Within vdW-DF-cx, MgCdSTe [Amm2] is found to have a density of states N(E) averaged over approximately E<sub>F</sub> ± 0.2 eV of 0.143 states/eV per atom.
Nb2MoWS10 [P-4m2] was studied in r²SCAN (remark: doubtful), where its density of states N(E) averaged over approximately E<sub>F</sub> ± 0.4 eV equals 0.366 states/eV per atom.
Within PBEsol, WMoSi<sub>3</sub>C<sub>5</sub> [R3m] is found to have a density of states N(E) averaged over approximately E<sub>F</sub> ± 0.2 eV of 0.331 states/eV per atom.
Within PBEsol, intermetallic CrAl<sub>12</sub> [Im-3] is found to have a bulk modulus K of 94 GPa.